DFT results

compound; symmetry; method; shear modulus μ [GPa]; modulus of elasticity [GPa]
ZrPd3; I4/mmm; DFT (r2SCAN); 74; 195
RbPrF4; Pnma; r2SCAN+rVV10; 30; 77
TiTa2Bi; P4/nmm; DFT (r2SCAN); 24; 63
MgZrN2; P3m1; DFT (r2SCAN); 73.8; 194
InBN2; I-42d; DFT (r2SCAN); 125; 318
SrCaEr6Ir14Si14; P4mm; DFT (r2SCAN); 103; 255
Cu6PtO8; P2/m; DFT (r2SCAN); 24; 65
NaBaScMoO6; F-43m; DFT (r2SCAN); 83; 210